Computed values

At the B2GP-PLYP-D3(BJ)//ωB97X-D3(BJ) level, the gas-phase dissociative electron attachment e⁻ + PCl2(OtBu) → PCl(OtBu)⁻ + Cl (remark: not checked against measurements) shows a thermochemical threshold energy at 0 K of 2.40 eV.
According to r2SCAN meta-GGA, N on O's site in monoclinic HfO2 (space group P21/c) (on the O site with 3 Hf neighbours at a mean 2.08 Å, net spin 1 μB at charge +4 and 0 μB at charge +3, in a metastable form at charge +3) (remark: it has rearranged away from the named sites; one charge is never the lowest (negative U); the host also self-traps holes; such energies were too low in their lab check) has a vertical photoionization energy (hole release from charge +4) of 2.54 eV.
At the r2SCAN+rVV10 level, CF4 adsorbed on the α-cristobalite SiO2 (101) surface (4.9 single silanols nm⁻²) (intact molecule, surface coverage 0.61 nm^-2) shows a net Bader charge on the adsorbate of -0.02 e and a vacuum level shift on adsorption of -0.01 eV.
According to LAK on r2SCAN geometries, an O atom (bonded to 4 Zn; 3.58 Å from the defect) at interstitial H (charge +1; as a hydroxyl; nearest metals Zn at 2.5 Å, Zn at 2.5 Å, Zn at 2.5 Å, Zn at 2.6 Å and Zn at 2.7 Å) in amorphous In-Zn oxide (In:Zn = 1:3) (remark: such values missed their lab check; a learned potential made the glass) has a quadrupole coupling C_Q of ¹⁷O of 2.49 MHz.
At the r2SCAN+rVV10 level, a top Ni atom (originally bonded to 5 Cl) carrying 2 OCH3 (the surface has 2 Cl fewer) on NiCl2 (10-14) (periodic surface cell, 1.44 nm² in area) shows a Bader charge of the Ni atom of 1.18 e, a total Bader charge of the ligands of -1.20 e, an outward displacement of the Ni atom of -0.14 Å, a length of the Ni atom's shortest bond to the surface of 2.30 Å and a number of the Ni atom's remaining bonds to the surface of 3.
According to PBE0-D3(BJ), gaseous Pd(PF3)2 has a Pd-P distance (centre to ligand) of 2.209 Å, an intrinsic atomic orbital charge on the central Pd of -0.17 e and a Bader charge on the central Pd of -0.12 e.
At the RPBE on r2SCAN geometries level, the recoil ejection of NH from the surface of β-Si3N4(0001) with 6.0 Si-H and 6.0 NH per nm² (outward momentum normal to the surface imparted to the entire NH moiety, attached via 2 N–Si bonds with its N lying 1.22 Å beneath the topmost atom, 1.50 nm² simulation cell, 0 K) (remark: not checked against measurements) shows a frozen-atom removal energy (to take neutral NH far away with every atom frozen) of 6.70 eV.
At the harmonic transition-state theory on RPBE//rev-vdW-DF2 level, SiF(a) + H(a) → HF(a) + Si(a) on Ru(0001) shows a log10 of the forward rate constant in s⁻¹ (200 °C, per site at unit coverages) of -11.6, a log10 of the forward rate constant in s⁻¹ (300 °C, per site at unit coverages) of -7.2, a log10 of the forward rate constant in s⁻¹ (400 °C, per site at unit coverages) of -4.1 and a log10 of the backward rate constant in s⁻¹ (300 °C, per site at unit coverages) of 9.8.
According to PBE0-D3(BJ)//ωB97X-D3(BJ), the gas-phase ion-pair formation e⁻ + GaMe(SH) → Ga(SH)⁺ + CH3⁻ + e⁻ (remark: not checked against measurements) has a thermochemical threshold energy at 0 K of 10.08 eV.
According to LAK on r2SCAN geometries, a Zn atom (neighbours O at 1.93, 1.99 and 1.99 Å; nearest metal Zn at 2.83 Å; 1.96 Å from the defect) at an O vacancy (charge +1; the missing O was bonded to 1 In and 2 Zn; nearest metals Zn at 1.7 Å, Zn at 2.0 Å, In at 2.4 Å, In at 3.4 Å and Zn at 3.6 Å) in amorphous In-Zn oxide (In:Zn = 1:1) (remark: a learned potential made the glass; the structure isn't a minimum in HSE06; it may ionize in a larger cell; this form is never the stable one in HSE06) has a net s spin on the atom (in its PAW sphere) of 0.039 electrons, a net p spin on the atom (in its PAW sphere) of 0.046 electrons and a net d spin on the atom (in its PAW sphere) of 0.009 electrons.
According to transition-state theory on PBEsol with r2SCAN+rVV10's prefactor, one Mo atom adsorbed on the W(110) slab with an applied equibiaxial tensile strain of 3% (remark: not checked against measurements) has a rate per path of hopping in the easiest direction (25 °C) of 0.0053 s⁻¹, a rate per path of hopping in the easiest direction (100 °C) of 4.4 s⁻¹, a rate per path of hopping in the easiest direction (250 °C) of 9600 s⁻¹ and a rate per path of hopping in the easiest direction (400 °C) of 670000 s⁻¹.
According to harmonic transition-state theory on r2SCAN+rVV10//rev-vdW-DF2, the decomposition of surface-bound O3 to surface-bound O2 and O on Rh(111) already carrying 9.9 O adatoms per nm² (slab area 1.01 × 10⁻¹⁴ cm² per cell) (remark: the same calculation in rev-vdW-DF2 missed its lab check on clean surfaces' barriers; the layer rearranges into a higher form than its reference, and a lower one may exist; the saddle has no imaginary mode on a rigid slab; the search may have missed a lower arrangement of the layer; the slab's lower magnetic state isn't used) has a log10 of the backward rate constant in s⁻¹ (300 °C, per site at unit coverages) of -3.7.
At the ωB97M-V//ωB97X-D3(BJ) level, the gas-phase DEA reaction e⁻ + SnCl → Sn⁻ + Cl (remark: not checked against measurements) shows a thermochemical threshold energy at 0 K of 2.77 eV.
According to r2SCAN+rVV10, interstitial Ta in In3AlAs4 (space group P-43m) (an ordered alloy) has a Bader charge of the Ta atom (defect charge +5) of 1.47 e, a Bader charge of the Ta atom (defect charge +4) of 1.31 e, a Bader charge of the Ta atom (defect charge +3) of 1.16 e and a Bader charge of the Ta atom (defect charge +1) of 0.86 e.
At the CCSD(T)//PBE0-D3(BJ) level, the gas-phase reaction WF2(OH)4 → WF(OH)4 + F shows a bond dissociation enthalpy at 298 K of 445.2 kJ/mol.
According to rev-vdW-DF2 on r2SCAN+rVV10 geometries, the reaction Al-O + H2O → Al-OH + H-O of one molecule with one Al-O bond in amorphous phase of Al2SiO5 (attack at the Al of one AlO4 unit, 1.81 Å bond taken as typical, leaving O shared by 3 Al at 110° and 115° to this bond) (remark: barely checked against measurements; a learned potential made the glass; other bonds change too; probably about 0.2 eV too low, to judge by coupled cluster on molecules; the search is unsure in glasses with a metal; the attacked bond doesn't fully break) has a transition-state energy (relative to the free gas and the empty glass) of 1.71 eV.
According to LAK on r2SCAN geometries, a Zn atom (bonded to 4 O at 1.92 to 2.12 Å) in amorphous In-Ga-Zn oxide (In:Ga:Zn = 1:3:6) (defect-free, quenched sample 3) (remark: such values missed their lab check; a learned potential made the glass) has a quadrupole coupling C_Q of ⁶⁷Zn of 28.2 MHz.
According to DD-RSH-CAM, interstitial Ar in wurtzite AlN (space group P63mc) (remark: the carriers may be the host's own; a lower state may be missing; not converged with the cell's size; this method missed its lab check) has a transition level above valence band (+2/+1) of 1.89 eV, a transition level below conduction band (+2/+1) of 4.51 eV, a transition level above valence band (+1/0) of 2.30 eV and a transition level below conduction band (+1/0) of 4.10 eV.
At the a collision-limit estimate on ωB97M-V//PBE0-D3(BJ) level, the gas-phase reaction InMe2(CH2SiMe3) → InMe2 + CH2SiMe3 (remark: not checked against measurements) shows a log10 of an upper bound on the high-pressure rate constant in s⁻¹ (200 °C) of -10.6, a log10 of an upper bound on the high-pressure rate constant in s⁻¹ (300 °C) of -5.3 and a log10 of an upper bound on the high-pressure rate constant in s⁻¹ (400 °C) of -1.5.
At the RPBE//rev-vdW-DF2 level, CH2NCCH(ads) → CH2NCC(ads) + H(ads) on NiSi(111) with mixed Ni/Si termination (remark: not checked against measurements) shows a reaction energy (each species adsorbed separately) of 0.60 eV.
At the PBEsol at r2SCAN's lattice level, the Be–O complex (Be_Si–O_i) in 4H-silicon carbide (4H polytype, charge -2, Cs symmetry, local vibrational mode: the 2nd highest of 5, mostly of atoms other than the defect's O and Be) shows a harmonic wavenumber of 996 cm-1.
At the ωB97M-V//ωB97X-D3(BJ) level, dissociative electron attachment to gas-phase GeH3(SH) forming SH⁻ and GeH3 (remark: not checked against measurements) shows a thermochemical threshold energy at 0 K of 1.01 eV.
At the RPBE level, HCHO on bare C54-phase TiSi2(001) (intact molecule, surface coverage 0.64 nm^-2) (remark: the thin slab distorts; the surface is metastable, as it has a lower form) shows a shortest bond from adsorbate O to surface Ti of 2.23 Å.
According to transition-state theory on rev-vdW-DF2//r2SCAN+rVV10, the reaction MoCl5 → MoCl4* + Cl* at a full inhibitor layer of acetylacetone (enol) (bound by Hacac + OH* → C5H7O2* + H2O; 3.1 per nm²) on amorphous Ta2O5 with 4.7 OH per nm² (1.27 nm² cell, gas at 10 Pa) (remark: not checked against measurements; a product has no bond to the surface, and might desorb; a surface atom is drawn up, over an unknown barrier; from a constrained structure, not a true saddle; one patch of a glass that a learned potential made; other bonds change too; the slab has a lower form; with estimated vibrations) has a log10 of the reverse rate constant in s⁻¹ (400 °C) of -1.3.
At the ωB97M-V//ωB97X-D3(BJ) level, gaseous RuO (name: ruthenium monoxide) shows a ground-state spin multiplicity of 5.
According to HSE06 (partly with r2SCAN force constants) + T-matrix and Boltzmann transport, a W-for-B substitution in zinc blende boron arsenide (1×10²⁰ cm⁻³ defects in the -1 charge state, W displaced on relaxation into an interstitial–vacancy-like pair, without phonon–carrier scattering) (remark: the same calculation in r2SCAN missed its lab check on dopants that give free carriers; rough, as its electronic state depends on the k-points; rough, as it relaxed to another structure than r2SCAN's; that move may be an artifact of one k-point) has a lattice thermal conductivity at 300 K (with only the defect's mass change) of 126 W/(m K) and a lattice thermal conductivity at 300 K (with only the defect's force-constant change) of 92.4 W/(m K).
According to PBEsol ΔSCF on HSE06 geometries, an O atom (bonded to 3 Zr at 2.06 to 2.12 Å; 4.9 Å from the defect's centre; 4.0 Å into the amorphous ZrO2 from the interface) at an O vacancy (charge 0; 0.3 Å into the amorphous Al2O3 from the interface) in a stack of non-crystalline ZrO2 layer over a non-crystalline Al2O3 underlayer (remark: atoms' shifts narrowly missed their lab check; one small model of the interface) has a core-level O 1s binding-energy shift (relative to the same atom without the defect) of 0.02 eV, an initial-state part of the O 1s shift (relative to the same atom without the defect) of 0.05 eV and a final-state (screening) part of the O 1s shift (relative to the same atom without the defect) of -0.03 eV.
According to CCSD(T)//PBE0-D3(BJ), the gas-phase reaction SiH3F → SiH2F + H (remark: not checked against measurements) has a reaction enthalpy at 298 K of 394.9 kJ/mol.
According to r2SCAN meta-GGA, an O atom (bonded to 4 Zn; 2.70 Å from the defect) at interstitial H (charge -1; as a hydroxyl; nearest metals Zn at 2.4 Å, Ga at 2.5 Å, Zn at 2.6 Å, Ga at 2.7 Å and Zn at 2.7 Å) in a-In–Ga–Zn–O with cation ratio In:Ga:Zn = 1:2:1 (remark: such values missed their lab check; a learned potential made the glass; it may ionize in a larger cell; metals trap two of the electrons, and in HSE06 such forms are almost never as stable as charge +1; the sign means little, as η is near 1) has a quadrupole coupling C_Q of ¹⁷O of -1.65 MHz and a field-gradient asymmetry η of 0.97.
According to r2SCAN+rVV10//rev-vdW-DF2, the reaction CH2C(O)CHC(O)CHO* → CH2C(O)CHC(O)CO* + H* on Cu(111) (remark: not checked against measurements) has a reaction energy (each species adsorbed separately) of 0.67 eV.
According to r2SCAN meta-GGA, an O self-interstitial in bixbyite indium oxide (charge 0, C1 symmetry, atom: the defect's O, with 1 O and 2 In as neighbours) has an on-site force constant (stiffest axis, with all other atoms held) of 27.9 eV/Å², an on-site force constant (middle axis, with all other atoms held) of 15.2 eV/Å² and an on-site force constant (softest axis, with all other atoms held) of 2.54 eV/Å².
According to a collision-limit estimate on CCSD(T)//PBE0-D3(BJ), the gas-phase reaction MoOF3 → MoF3 + O (remark: not checked against measurements) has a log10 of an upper bound on the high-pressure rate constant in s⁻¹ (200 °C) of -47.3, a log10 of an upper bound on the high-pressure rate constant in s⁻¹ (300 °C) of -36.1 and a log10 of an upper bound on the high-pressure rate constant in s⁻¹ (400 °C) of -28.3.